compound	space group	case	method	ionisation energy [eV]
Cu2CdSiS4	P-1	(001) surface	r2SCAN+rVV10	5.4
LiBiZnO2(SO4)	Pnma	(101) surface	DFT (PBEsol)	6.1
CaZrTeO$_6$	P312, trigonal	(0001) slab	r2SCAN meta-GGA	6.0
WSi$_2$P$_4$	R3m, rhombohedral	(11$\bar{2}$0) slab	r2SCAN meta-GGA	5.2
Li$_{17}$N$_6$H	P31m, trigonal	(10$\bar{1}$0) slab	r2SCAN meta-GGA	3.0
LiSbS$_2$	Pnma, orthorhombic	(0 0 1) slab	r2SCAN+D4	5.2
Ba$_2$CaH$_6$	Cmce, orthorhombic	(1 0 0) slab	r2SCAN+rVV10	5.5
K$_2$PdAs$_2$	Cmcm, orthorhombic	(1 0 0) slab	r2SCAN+rVV10	2.5
Ca$_3$Nb$_4$O$_{12}$F$_2$	C2/c, monoclinic	(7 1 $\bar{1}$) slab	r2SCAN meta-GGA	7.0
Li2HgIn2S5	Cm	(010) surface	r2SCAN meta-GGA	6.0
NaCd$_2$ScHf$_2$S$_8$	P222$_1$, orthorhombic	(1 0 0) slab	r2SCAN+rVV10	5.6
BaSi$_2$O$_5$	P2$_1$/c, monoclinic	(0 1 0) slab	r2SCAN meta-GGA	5.0
ThSiS$_4$	I4$_1$/acd, tetragonal	(1 0 1) slab	r2SCAN meta-GGA	6.3
RbCdCl$_3$	Pnma, orthorhombic	(1 0 0) slab	r2SCAN+rVV10	7.6
Ba3Ge2Se2	Amm2	(100) surface	r2SCAN+rVV10	3.8
SrGeO$_3$	Pm$\bar{3}$m, cubic	(2 1 1) slab	r2SCAN meta-GGA	6.5
AgRhS$_2$	R$\bar{3}$m, rhombohedral	(01$\bar{1}$2) slab	r2SCAN+rVV10	5.6
KSi$_3$As$_2$P	Pbam, orthorhombic	(0 1 0) slab	r2SCAN meta-GGA	4.0
BeGa2Se4	I-4	(100) surface	r2SCAN+rVV10	6.0
monoclinic LaTaO$_4$	-	(1 0 0) slab	r2SCAN meta-GGA	6.3
B$_4$As$_3$P	Pmn2$_1$, orthorhombic	(0 1 0) slab	r2SCAN+rVV10	4.9
ThTi2O6	P-31m	(10-11) surface	r2SCAN meta-GGA	7.1
TiS2	P-3m1	(10-11) surface	r2SCAN meta-GGA	6.9
ZnSeO$_3$	Pnma, orthorhombic	(0 0 1) slab	r2SCAN+rVV10	6.9